At the r2SCAN+rVV10 level, the elpasolite Cs2NaErCl6 (110) surface shows an E_ads of CO (this calculation's functional) of -0.25 eV.